Task: estimate the r2SCAN result for IrCr5 [#123] (remark: doubtful).
Answer: lattice constant a 2.962 Å, lattice constant c 9.052 Å, density 9.456 g/cm³, mean distance to the nearest neighbour 2.558 Å, shortest distance from Ir to its first shell of neighbours 2.644 Å and longest distance from Ir to its first shell of neighbours 3.042 Å

Q: What does PBEsol give for Rh2YMgGe2 [#164]?
A: The bulk modulus is 117 GPa.

Q: What does r2SCAN give for ZrSeS [#115] (-0.5% uniaxial strain along [100])?
A: The volume is 25 Å³/atom.

Task: estimate the N12 result for ordered Cd0.5Zn0.5Se [#123].
Answer: volume 21 Å³/atom

Task: estimate the PBEsol result for PdAu3 [#139].
Answer: elastic Debye temperature 179.0 K

Task: estimate the r2SCAN result for Al6Cu2AgNi [#156].
Answer: bulk modulus 119 GPa

Q: What does MS2 give for BaSrRhH5 [Imm2] (-2.4% uniaxial strain along [100]) (remark: doubtful)?
A: The hole mass (harmonic mean over directions) is 2.050 m_e.

Task: estimate the r2SCAN result for Zn5Hg3S5Se3 [#156] (+0.5% biaxial strain in the (0001) plane).
Answer: energy relative to the unstrained cell 0.347 meV/atom and mean in-plane stress, positive in tension 0.543 GPa

Q: What does r2SCAN give for BaSrNH [Cm] (+2% biaxial strain in the (010) plane, other dimensions held)?
A: The mean distance to the nearest neighbour is 2.669 Å, the shortest distance from N to its first shell of neighbours is 2.585 Å and the longest distance from N to its first shell of neighbours is 2.826 Å.

Task: estimate the r2SCAN result for Sc5Sb [#65].
Answer: density 4.079 g/cm³, mean distance to the nearest neighbour 3.151 Å, lattice constant a 4.449 Å, lattice constant b 14.13 Å, lattice constant c 4.489 Å and mean distance from the Sc site to its 12 nearest neighbours 3.218 Å

Q: What does HSE06 give for cesium tetrabromomanganate(II) (Cs2MnBr4) [#139] (remark: not the ground state)?
A: The elastic Debye temperature is 130.5 K.

Task: estimate the HSE06 result for Al6Ga2Mn [#190] (remark: doubtful: it includes the strain energy of another functional's geometry).
Answer: formation energy 0.2 eV/atom